Calculated properties

(0001)-oriented Ru with a (2×2) superstructure of hcp-bound O (one O per four surface Ru atoms), reaction Ru(EtCp)2 → C14H17Ru* + H* (by C-H scission, on the surface's metal atoms; Ru(EtCp)2 = bis(ethylcyclopentadienyl)ruthenium) at a full inhibitor layer of (dimethylamino)trimethylsilane (bound by SiMe3(NMe2) → SiC3H9* + C2H6N*; 1.1 per nm²), less one molecule per cell,, 1.76 nm² periodic slab model
functional: r²SCAN+rVV10
transition-state Bader charge of the reacting Ru atom: 0.14 e
transition-state Bader charge of the reacting C atom: -0.28 e
transition-state Bader charge of the reacting H atom: -0.04 e